Simulation summary

## splitting of chemisorbed SiH2OCH3 into adsorbed SiHOCH3 and a hydrogen adatom on Si-terminated NbSi2(10-12)
optB88-vdW//rev-vdW-DF2 results
remark: the same calculation in rev-vdW-DF2 missed its lab check; the surface itself rearranges
activation barrier from the adsorbed reactant: 0.38 eV

## reaction cyclo[CCCHCHCH]* → CHCHCCCH* on Co/Si-terminated CoSi(100) precovered with 16.2 Si per nm², cell cross-section 1.17 nm^2
r²SCAN+rVV10//rev-vdW-DF2 results
remark: the same calculation in rev-vdW-DF2 missed its lab check on clean surfaces' barriers; the surface itself rearranges; the layer rearranges into a lower form than its reference; the barrier may be far too high, as the path may not begin at the reactant's lowest pose; the layer is metastable; the slab's lower magnetic state isn't used
activation barrier from the adsorbed reactant: 2.93 eV

## elementary step Hf(NH)Cl3* → HfCl3* + NH* on HfN(100) with mixed Hf/N termination
r²SCAN+rVV10//rev-vdW-DF2 results
remark: the same calculation in rev-vdW-DF2 missed its lab check; only an estimate, as no saddle converged
activation barrier from the adsorbed reactant: 2.56 eV

## CCCCC(a) → CCCC(a) + C(a) on a tetragonal MoSi2(112) slab terminated by Si
r²SCAN+rVV10//rev-vdW-DF2 results
remark: the same calculation in rev-vdW-DF2 missed its lab check; the surface itself rearranges
activation barrier from the adsorbed reactant: 2.04 eV

## surface reaction Ta(CH3O)2(NH3)* → Ta(CH3O)(NH3)* + CH3O* on the N termination of ε-phase TaN(10-11)
rev-vdW-DF2 results
remark: this method missed its lab check
activation barrier from the adsorbed reactant: 0.81 eV

## CH3C(CH)CH2* → CH3CCH* + CH2* on Cu(111)
RPBE//rev-vdW-DF2 results
activation barrier from the adsorbed reactant: 1.59 eV

## elementary step CH3CHCH* → CH3CCH* + H* at the Ni/Si-terminated (111) surface of NiSi
RPBE//rev-vdW-DF2 results
activation barrier from the adsorbed reactant: 1.48 eV

## splitting of chemisorbed AlFI2 into adsorbed AlI2 and a fluorine adatom on Al-terminated Al3Ta(110)
r²SCAN+rVV10//rev-vdW-DF2 results
remark: the same calculation in rev-vdW-DF2 missed its lab check
activation barrier from the adsorbed reactant: 0.78 eV
energy of the transition state relative to the gas-phase reactant: -2.06 eV